DFT results

crystal; space group; case; theory; remark; result
Co3NCl2I; No. 6; -; r2SCAN+rVV10; -; volume per atom 18.1 Å³/atom
WPd2; No. 71; -; r²SCAN; without LO-TO splitting; highest Γ-point phonon frequency 224 cm^-1
Mg2HgZn3O6; No. 156; -; HSE06; -; volume per atom 12.7 Å³/atom
Zr3CN2; No. 8; keeping the Nb3CN2 lattice; SOGGA11; -; N(E) within ~0.2 eV of E_F 0.431 states/eV per atom
K2BeGeCl6; No. 146; -; r²SCAN; -; lowest optical phonon frequency at Γ (imaginary shown as negative) 31.94 cm^-1
TiW2MoSi8; No. 65; -; GGA-PBEsol; -; electrical resistivity at 300 K 18.7 μΩ·cm
InCdGaF6; No. 149; +3.6% (0001) biaxial strain; evGW0@r2SCAN; -; computed minimum vertical band gap 5.774 eV
Cu2HfP2; No. 164; under 2 GPa; GGA-PBEsol; -; lowest optical phonon frequency at Γ (imaginary shown as negative) 117.4 cm^-1
Fr2LuInI6; No. 225; -; r2SCAN+D3(BJ)-ATM; -; enthalpy of formation -1.64 eV atom⁻¹
Pd8Te; I4/mmm; -1% uniaxial strain along [001]; r²SCAN; -; lowest optical phonon frequency at Γ (imaginary shown as negative) 66.11 cm^-1
TiRhPtAl; No. 119; keeping the TiCoPtAl lattice; r²SCAN; -; lowest optical phonon frequency at Γ (imaginary shown as negative) 115.8 cm^-1
Au3Pd; No. 194; keeping the Au3Cu lattice; PBEsol+SOC; -; N(E) within ~0.2 eV of E_F 0.330 states/eV per atom